Computed values

## m-HfO2, three-coordinate oxygen site
HSE06 results
d(O–Hf) to the closest Hf atom: 2.03 Å
O–Hf stretching force constant for the nearest Hf atom: 7.2 eV/Å²
2nd shortest O-Hf interatomic distance around O: 2.04 Å
O–Hf stretching force constant for the 2nd nearest Hf atom: 6.5 eV/Å²
separation between oxygen and its 3rd closest neighbouring hafnium atom: 2.12 Å
O–Hf bond-stretching force constant k (3rd closest Hf atom): 4.1 eV/Å²